Simulation summary

| compound | symmetry | theory | remark | density ρ [g cm⁻³] | mean nearest-neighbor separation [Å] | lattice parameter along the a axis [Å] | length of lattice vector c [Å] | mean bond length between the Fe site and its 12 nearest neighbours [Å] |
|---|---|---|---|---|---|---|---|---|
| tetragonal Fe3Ga | #139 | PBEsol | not the ground state | 8.643 | 2.468 | 3.490 | 7.483 | 2.528 |